DFT results

GGA-PBEsol predicts that tetragonal Ag2ScGaSe4 [I-4] (remark: doubtful) has a hole eff. mass (directional harmonic avg.) of 2.169 m_0. r²SCAN predicts that orthorhombic LaY2C3O9F3 [Amm2] has a relative permittivity εr (electronic contribution, averaged over directions) of 3.086 and a long-wavelength index of refraction (isotropic average) of 1.757. rigid-ion Morse (force field) gives Ba2MgO3 [Immm] a lowest Γ-point phonon frequency excluding acoustic modes (imaginary reported as negative) of -230.7 cm-1. HSE gives tetragonal FeMo5Ge2 [P-4m2] a magnetization M of 0.34 μ_B/atom. HSE predicts that trigonal WTaN2 [P3m1] (same cell size and shape as WMoN2) has a theoretical E_gap of 0.00 eV. GGA-PBEsol predicts that hexagonal CoBi [P6_3/mmc] (same cell size and shape as CoSb) has a DOS within ~0.2 eV of EF of 0.633 states/eV per atom, a ⟨vF⟩ of 5.206 10⁵ m/s and a largest local magnetic moment (spin contribution) of 0.000 μB. rVV10 gives monoclinic ordered Sn0.75Ge0.25Se [Pm] (-2.25% axial strain along [010] at fixed cross-section) a strain energy Es of 3.156 meV per atom and a longitudinal stress in uniaxial tension (+) or compression (−) of -1.641 GPa. r²SCAN0 gives rhombohedral Ga3BP4 [R3m] a theoretical minimum direct band gap of 2.457 eV.